Computed values

At the DFT-PBEsol level, perovskite LaScO3 ((111) film at 0% biaxial strain, space group Pnma, pseudocubic axes a ≤ b ≤ c) (remark: not checked against measurements; functionals give different space groups) shows a lattice constant a of 4.009 Å, a cell length b of 4.044 Å, a length of lattice vector c of 4.044 Å, a V per formula unit of 65.55 Å³, a mean angle subtended at a shared anion by adjacent octahedral cations of 148.0 degrees and a max. cell-angle deviation from 90° of 0.5 degrees.

According to DFT (LDA), charge-compensated Y/Sc co-doped polar orthorhombic ZrO2 (Pca2_1) with Y on 3.12% and Sc on 3.12% of cation sites and vacancies on 1.56% of O sites (zero external stress, random alloy modelled by one Zr30YScO63 SQS) (remark: not checked against measurements) has an a of 5.211 Å, a b-axis length of 5.026 Å and a unit-cell dimension along the c axis of 5.052 Å.

According to DFT-r2SCAN, layered hexagonal AlN (layers constrained to be planar) with 8.33% of all cations replaced by B, exclusively in alternate basal planes (no applied stress or strain, modeled with an Al44B4N48 cell) (remark: not checked against measurements) has an a of 3.231 Å and a unit-cell dimension along the c axis of 4.223 Å.

According to DFT (LDA), Hf0.5Zr0.5O2 (polar orthorhombic, No. 29) doped with La and Ta on 3.12% and 3.12% of the cation sites respectively (zero external stress, random alloy modelled by one Hf15Zr15LaTaO64 SQS) (remark: not checked against measurements) has an a of 5.208 Å, a b-axis length of 5.015 Å and a unit-cell dimension along the c axis of 5.031 Å.

According to DFT-r2SCAN, YNi2B2C (space group I4/mmm) has a lattice constant a of 3.518 Å and a length of lattice vector c of 10.409 Å. When it is measured, a = 3.529, c = 10.538 Å (300 K).

According to DFT-PBEsol, polar orthorhombic HfO2 (space group Pca2_1) with 3.12% of the cations replaced by Sc and 1.56% of the anions replaced by F (zero external stress, random alloy modelled by one Hf31ScO63F SQS) (remark: not checked against measurements) has an a of 5.227 Å, a b-axis length of 5.017 Å and a unit-cell dimension along the c axis of 5.045 Å.

According to DFT (LDA), magnesium- and hafnium-codoped wurtzite Al0.67Sc0.33N, with 2.08% and 2.08% of cation sites occupied, respectively (zero external stress, random alloy modelled by one Al30Sc16HfMgN48 SQS) (remark: not checked against measurements) has an a of 3.265 Å and a unit-cell dimension along the c axis of 4.910 Å.

According to DFT (LDA), perovskite-structured LaAlO3 ((111) film at 0% biaxial strain, space group Imma, pseudocubic axes a ≤ b ≤ c) (remark: not checked against measurements) has a lattice constant a of 3.740 Å, a cell length b of 3.754 Å, a length of lattice vector c of 3.755 Å, a V per formula unit of 52.72 Å³, a mean angle subtended at a shared anion by adjacent octahedral cations of 169.4 degrees and a max. cell-angle deviation from 90° of 0.2 degrees.

At the DFT-PBEsol level, rock-salt AlN co-doped with 16.7 at.% Ca and 16.7 at.% Si (cation basis) (zero external stress, random alloy modelled by one Al32Ca8Si8N48 SQS) (remark: not checked against measurements) shows an a of 4.218 Å.

According to r²SCAN+rVV10, perovskite SrTiO3 with 1 Mg for Ti and 2 Nb for Ti in 4 formula units (lowest arrangement found, stress-free, space group P1, pseudocubic axes a ≤ b ≤ c) (remark: not checked against measurements) has a lattice constant a of 3.951 Å, a cell length b of 3.964 Å, a length of lattice vector c of 3.976 Å, a V per formula unit of 62.26 Å³, a mean angle subtended at a shared anion by adjacent octahedral cations of 166.2 degrees and a max. cell-angle deviation from 90° of 0.2 degrees.

At the r²SCAN+rVV10 level, polar o-Hf0.5Zr0.5O2 with 3.12% of the cations replaced by Mg and 1.56% of the O sites left vacant as compensation ((111) film, -3% biaxial strain, one Zr16Hf15MgO63 SQS) (remark: not checked against measurements) shows an a of 5.173 Å, a b-axis length of 4.999 Å and a unit-cell dimension along the c axis of 5.028 Å.

According to DFT-PBEsol, Ruddlesden-Popper Ca2SnO4 (stress-free, space group Pbca, the ideal Ruddlesden-Popper cell's axes a ≤ b) has a lattice constant a of 4.018 Å, a cell length b of 4.018 Å, a length of lattice vector c of 11.658 Å and a V per formula unit of 94.08 Å³.

According to DFT-r2SCAN, RbTe2O6 (space group Fd-3m) has a lattice constant a of 10.403 Å.

According to DFT-r2SCAN, AlN (wurtzite), Gd content 8.33% of cation sites ((0001) film, +3% biaxial strain, one Al44Gd4N48 SQS) (remark: not checked against measurements) has an a of 3.268 Å and a unit-cell dimension along the c axis of 4.936 Å.

According to r²SCAN+rVV10, layered hexagonal (held flat) Al0.75Sc0.25N with Gd on 12.5% of the cation sites (stress-free, one quasi-random Al30Sc12Gd6N48 cell) (remark: not checked against measurements) has an a of 3.490 Å and a unit-cell dimension along the c axis of 4.405 Å.

According to DFT-HSE06, polar orthorhombic ZrO2 (space group Pca2_1) with 3.12% of the cations replaced by Ga and 1.56% of the anions replaced by F (zero external stress, random alloy modelled by one Zr31GaO63F SQS) (remark: not checked against measurements) has an a of 5.275 Å, a b-axis length of 5.053 Å and a unit-cell dimension along the c axis of 5.080 Å.

At the DFT (LDA) level, Zr-substituted perovskite CaTiO3 (4 Zr on Ti sites per 8 formula units) (one quasirandom arrangement, vanishing stress tensor, sp. gr. P1, pseudocubic directions labeled so that a ≤ b ≤ c) (remark: not checked against measurements) shows a lattice constant a of 3.862 Å, a cell length b of 3.866 Å, a length of lattice vector c of 3.880 Å, a V per formula unit of 57.89 Å³, a mean angle subtended at a shared anion by adjacent octahedral cations of 147.7 degrees and a max. cell-angle deviation from 90° of 1.9 degrees.

According to DFT-PBEsol, zinc- and silicon-codoped wurtzite Al0.67Sc0.33N, with 8.33% and 8.33% of cation sites occupied, respectively (zero external stress, random alloy modelled by one Al24Sc16Si4Zn4N48 SQS) (remark: not checked against measurements) has an a of 3.259 Å and a unit-cell dimension along the c axis of 5.003 Å.

According to DFT (LDA), Sn-substituted perovskite CaTiO3 (2 Sn on Ti sites per 8 formula units) (one quasirandom arrangement, vanishing stress tensor, sp. gr. P21, pseudocubic directions labeled so that a ≤ b ≤ c) (remark: not checked against measurements) has a lattice constant a of 3.789 Å, a cell length b of 3.807 Å, a length of lattice vector c of 3.815 Å, a V per formula unit of 55.01 Å³, a mean angle subtended at a shared anion by adjacent octahedral cations of 150.8 degrees and a max. cell-angle deviation from 90° of 1.5 degrees.

At the DFT-r2SCAN level, orthorhombic Pca2₁ HfO2 ((001) film, equibiaxial strain 0% (tensile positive)) (remark: not checked against measurements) shows an a of 5.247 Å, a b-axis length of 5.030 Å and a unit-cell dimension along the c axis of 5.059 Å.

According to DFT (LDA), O-substituted wurtzite AlN (anion-site fraction 6.25%) with compensating cation vacancies (cation-site fraction 2.08%) ((0001) epilayer, biaxial strain ε_∥ = -2%, cell contents Al47N45O3) (remark: not checked against measurements) has an a of 3.028 Å and a unit-cell dimension along the c axis of 4.991 Å.

According to DFT-PBEsol, polar orthorhombic (Pca2_1) ZrO2, La on 6.25% of cation sites, compensating O vacancies on 1.56% of O sites, uncompensated O vacancies on 3.12% of O sites (zero external stress, random alloy modelled by one Zr30La2O61 SQS) (remark: not checked against measurements) has an a of 5.269 Å, a b-axis length of 5.075 Å and a unit-cell dimension along the c axis of 5.103 Å.

At the DFT-HSE06 level, polar orthorhombic ZrO2 (space group Pca2_1) with 12.5% of the cations replaced by V and 6.25% of the anions replaced by N (zero external stress, random alloy modelled by one Zr28V4O60N4 SQS) (remark: not checked against measurements; the polar phase is strongly distorted; a more distorted form of the stress-free polar phase is lower) shows an a of 5.331 Å, a b-axis length of 5.025 Å and a unit-cell dimension along the c axis of 5.075 Å.

At the r²SCAN+rVV10 level, Mg-doped layered hexagonal ZnO (50% of cation sites, layers held flat) (epitaxially strained to the (0001) plane of the wurtzite phase at +1% biaxial strain, single Zn24Mg24O48 SQS) (remark: not checked against measurements) shows an a of 3.280 Å and a unit-cell dimension along the c axis of 4.528 Å.